First-principles data

crystal & space group & case & theory & remark & result \\
\hline
*NH₃ → *NH₂ + *H on NH*-precovered Mo(321), 14.4 NH* nm⁻² & - & A = 1.11 nm² & harmonic transition-state theory on r²SCAN+rVV10//rev-vdW-DF2 & the same calculation in rev-vdW-DF2 missed its lab check on clean surfaces' barriers; the search may have missed a lower arrangement of the layer & log10 of the forward rate constant in s⁻¹ (200 °C) 9.2; log10 of the forward rate constant in s⁻¹ (300 °C) 9.8; log10 of the forward rate constant in s⁻¹ (400 °C) 10.1; log10 of the backward rate constant in s⁻¹ (300 °C, per site at unit coverages) -3.4 \\
MoSi₂ & I4/mmm & hydrogen trapped by the molybdenum vacancy, H coordinated by 1 Si & RPBE on rescaled r²SCAN geometries & not checked against measurements & binding energy of interstitial H to the vacancy (positive if they attract, without zero-point energy) 0.59 eV; binding energy of interstitial H to the vacancy (positive if they attract, with zero-point energy from r2SCAN) 0.63 eV \\
m-HfO₂ & - & Vac_{O}–Vac_{O} complex, at O sites with 3 Hf neighbors (average 2.08 Å) and 3 Hf neighbors (average 2.08 Å), spin moment 1 μB in the +3 charge state and 0 μB in the +2 charge state & HSE06 & the pair isn't bound at some charges; such values missed their lab check & relaxation energy (charge +3, from the geometry of charge +2) 0.88 eV; Huang Rhys factor (charge +3, from the geometry of charge +2) 31; effective phonon energy (charge +3, along the +3/+2 configuration coordinate) 22 meV; relaxation energy (charge +2, from the geometry of charge +3) 1.01 eV; Huang Rhys factor (charge +2, from the geometry of charge +3) 35; effective phonon energy (charge +2, along the +3/+2 configuration coordinate) 23 meV \\
α-Al₂O₃ & R3̄c & Vac_{Al}–C_{Al} complex, charge +3, spin 5/2, about C1 symmetry, nucleus: O with 3 Al at 1.86 to 1.94 Å, 8.9 Å from the atom with the most spin, mean of 2 alike & DD-PBE0 on HSE06 geometries & - & isotropic ¹⁷O hyperfine coupling a -10.8 MHz; axial ¹⁷O hyperfine coupling b (A∥ = a + 2b) -25.1 MHz; quadrupole coupling eQVzz/h of ¹⁷O -13.8 MHz; net spin on the atom (in its Voronoi cell) 0.813 electrons \\
hexagonal La2O3 & P-3m1 & F on O's site next to a vacancy of O, charge -1, spin 1, on the O site with 6 La at a mean 2.73 Å and the O site with 4 La at a mean 2.39 Å, about Cs symmetry, nucleus: La with 7 O at 2.32 to 2.75 Å, 6.62 Å from the atom with the most spin, mean of 2 alike & HSE06 & hardly checked against measurements for such a metal; the orbital term is left out, and may be large; the isotropic part lacks core polarization & principal ¹³⁹La hyperfine value (smallest in size) 7.91 MHz; principal ¹³⁹La hyperfine value (middle in size) 8.31 MHz; principal ¹³⁹La hyperfine value (largest in size) 8.41 MHz \\
monoclinic ZrO₂ & P2₁/c & Bi_{Zr}, charge 0, spin 1/2, about C1 symmetry, nucleus: O with 2 Zr at 2.03 to 2.14 Å and 1 Bi at 2.13 Å, 2.13 Å from the atom with the most spin & PBEsol on HSE06 geometries & this charge is never the stable one & isotropic ¹⁷O hyperfine coupling a -31.2 MHz; axial ¹⁷O hyperfine coupling b (A∥ = a + 2b) -17.3 MHz; quadrupole coupling eQVzz/h of ¹⁷O -3.12 MHz; net spin on the atom (in its Voronoi cell) 0.107 electrons \\
gaseous RhF2Cl & - & name: chlorodifluororhodium & G0W0@ωB97X-D3(BJ)//ωB97X-D3(BJ) & not checked against measurements & binding energy of occupied level 1 (counted from the highest, with levels of like energy grouped) 10.9 eV; binding energy of occupied level 2 (counted from the highest, with levels of like energy grouped) 11.2 eV; binding energy of occupied level 3 (counted from the highest, with levels of like energy grouped) 11.4 eV; binding energy of occupied level 4 (counted from the highest, with levels of like energy grouped) 11.6 eV; binding energy of occupied level 5 (counted from the highest, with levels of like energy grouped) 11.9 eV; binding energy of occupied level 6 (counted from the highest, with levels of like energy grouped) 12.0 eV \\
α-cristobalite SiO₂(101) surface with 4.9 single silanol groups per nm² & - & band of the O-H stretch of OH bonded to Al (2 modes per cell) at the reacting site before the step Al-O-H* + Hf(NMe2)4 → Al-O-Hf(NMe2)3* + HNMe2 (earlier: AlMe3 monomer binds at O-H and loses Me as CH4, then H2O replaces the grafted group's Me with OH, releasing CH4 (twice)), simulation cell of 1.6 nm² & r²SCAN+rVV10 & such values missed their lab check in r2SCAN+rVV10 & harmonic wavenumber of the band's lowest mode 3880 cm-1; harmonic wavenumber of the band's highest mode 3895 cm-1 \\
HfZrO₄ & Pc & Cr_{Hf}, overall spin moment 2 μB when the defect charge is 0, 3 μB when it is -1 & r²SCAN & the host also self-traps holes; such energies were too low in their lab check & vertical emission energy if radiative (hole capture at charge -1) 0.32 eV; vertical photoionization energy (hole release from charge 0) 2.50 eV \\
Pca2_1 Hf₀.₅Zr₀.₅O₂ (010) slab in vacuum (6 cation layers) & - & polar axis c, Hf and Zr in alternate planes, 2×1 cell, bare, doped with 1 Ge for Hf per 53 Å² cell, dopants in the second cation layer & r²SCAN+rVV10 & not checked against measurements & solution energy (taking up rutile GeO2 and giving off monoclinic HfO2) -0.122 eV per Ge; change on doping in the vacuum-level step (face near the dopants minus far face) 0.16 eV \\
gas-phase silylation reaction Al(CH₃)₃ + Si₂Cl₆ → Al(SiCl₃)(CH₃)₂ + SiCl₃CH₃ & - & - & CCSD(T)//ωB97X-D3(BJ) & not checked against measurements & reaction enthalpy at 298 K -36.3 kJ/mol \\
bare β-Si3N4(10-10) & - & Cl atom (in AlCl; bonded to Al) of reacted AlCl3 (split into AlCl (on N) and 2 × Cl (on Si)), coverage 0.76 per nm² & r²SCAN+rVV10 & other products may be lower & bond length Cl-Al 2.07 Å; height above the adsorbate-free surface's top heavy atom 3.1 Å \\
the reaction O2* → 2 O* on Ir(211) precovered with 1.6 (MeCp) per nm² & - & 1.82 nm² cell & harmonic transition-state theory on RPBE//rev-vdW-DF2 & any barrier to entering the layer is left out; no saddle was found on the path & log10 of the reaction probability per collision from the gas (300 °C, if the layer doesn't block it) 0.0 \\
amorphous InGaO_x (In/Ga = 1/2) & - & O atom (bonded to 3 Ga; 3.43 Å from the defect) at an O vacancy (charge 0; the missing O was bonded to 1 In and 2 Ga; nearest metals Ga at 1.5 Å, In at 1.9 Å, Ga at 2.4 Å, In at 3.2 Å and Ga at 3.6 Å) & HSE06 on r²SCAN geometries & such values missed their lab check; a learned potential made the glass & quadrupole coupling C_Q of ¹⁷O 4.39 MHz \\
O vacancy near the interface of a HfO₂ and SiO₂ bilayer on Si(110), HfO₂ outermost & - & 0.4 Å into the amorphous SiO2 from interface 3, the second interface of SiO2 with HfO2, total charge 0, reaction: Si-Si + H2 → Si-H + H-Si & RPBE & one path at one site in one model; the reactants have a lower arrangement; not checked against measurements & forward barrier 2.05 eV; reaction energy (final less initial state) -0.25 eV \\
a-InGaZnO₄ (cooling rate 270 K/ps) & - & H atom (neighbours Zn at 1.72 Å (which has 3 O), Zn at 1.73 Å (3 O); nearest O at 2.54 and 2.77 Å) at an O vacancy holding one H (charge 0; as H on metal; the missing O was bonded to 1 In, 1 Ga and 2 Zn; nearest metals Ga at 1.8 Å, Zn at 1.9 Å, Zn at 2.2 Å, In at 2.4 Å and Zn at 3.4 Å) & HSE06 on r²SCAN geometries & a learned potential made the glass; it may ionize in a larger cell; this form is never the stable one in HSE06 & net s spin on the atom (in its PAW sphere) 0.025 electrons \\
GaAl₃P₄ & P4̄3m & Nᵢ, ordered phase of the alloy & r²SCAN & this charge state isn't settled & distance from the N atom to its nearest neighbour, P (charge +1) 1.61 Å \\
AlN & - & Hᵢ–Zr_{Al} complex, charge +1, spin 1/2, about Cs symmetry, nucleus: Al with 4 N at 1.88 to 1.90 Å, 3.92 Å from the atom with the most spin, mean of 2 alike & DD-PBE0 on HSE06 geometries & this charge is never the stable one; the sign means little, as η is near 1 & quadrupole coupling eQVzz/h of ²⁷Al 1.97 MHz \\
reaction of GeF₃-H with F⁻ in water that breaks the Ge–H bond & - & plus 3 explicit H2O, etchant conc. 1 M, proceeding associatively & PBE0-D3(BJ)/SMD//B3LYP-D4 & this method missed its lab check; the change with temperature is unreliable; ωB97M-V's barriers for Ge and SiGe are far above those from measured etch rates & log10 of the Eyring rate per bond in s⁻¹ (80 °C, 1 mol/L of etchant) -0.9 \\
bilayer of α-In2Se3-type In2Te3 (fourfold side down) sliding from AbBcA BaAcB to AbBcA CbBaC stacking & - & stacking written from the bottom layer up, anion sites capitalized & r²SCAN+rVV10 & not checked against measurements; rough, as the gap is nearly or fully closed; a layer's own planes slip at some shifts, so it may keep its form only by symmetry & change in the electrostatic potential step (vacuum above minus below) -18.9 mV; switchable 2D polarization (half the magnitude of the change in the vertical dipole per area) 0.084 pC/m; interlayer binding energy (in AbBcA CbBaC stacking) 15.69 meV/Å²; peak interlayer shear stress (out of AbBcA CbBaC stacking) 321 MPa \\
H at an interstitial site in amorphous In-Sn oxide (In:Sn = 5:1 at. ratio) & - & 155-atom supercell, sample 3 & HSE06 + transition-state theory with r²SCAN prefactors & a learned potential made the glass; the activation energy is too high, to judge by measurements on In-Ga-Zn oxides & activation energy of the defect's diffusivity (charge +1, 100 to 400 °C) 1.38 eV; log10 of the diffusivity's Arrhenius prefactor in cm²/s (charge +1, 100 to 400 °C) -0.5 \\
amorphous GaZnO_x (Ga/Zn = 5/1) & - & Ga atom (bonded to 4 O; 3.37 Å from the defect) at interstitial H (charge -1; as H on metal; nearest metals Ga at 1.6 Å, Zn at 2.2 Å, Zn at 2.8 Å, Ga at 2.9 Å and Ga at 3.0 Å) & LAK on r²SCAN geometries & such values missed their lab check; a learned potential made the glass; usually not the lowest form at this charge; the sign means little, as η is near 1 & quadrupole coupling C_Q of ⁷¹Ga 10.8 MHz \\
bixbyite Sc₂O₃ & - & Ba_{Sc}, Wyckoff 8a site, 6-fold coordinated by O, mean neighbour distance 2.12 Å & HSE06 & not checked against measurements & highest stable charge 1 e; lowest stable charge -1 e \\
ZnO & - & S_{O}–Cu_{Zn} complex, charge 0, spin 1/2, about Cs symmetry, nucleus: O with 4 Zn at 1.97 to 1.98 Å, 5.4 Å from the atom with the most spin & HSE06 & - & principal ¹⁷O hyperfine value (smallest in size) -2.88 MHz; principal ¹⁷O hyperfine value (middle in size) -2.89 MHz; principal ¹⁷O hyperfine value (largest in size) -6.37 MHz; core-polarization part of the isotropic ¹⁷O hyperfine coupling 0.89 MHz \\